How well do first-principles methods describe Ta2V3Ge (P63/mmc)?

Lattice constant c: calculated: PBE 8.417 Å | measured: 8.278 Å (C14 Laves, approximate composition)
Lattice constant a: calculated: PBE 4.995 Å | measured: 5.048 Å (C14 Laves, approximate composition)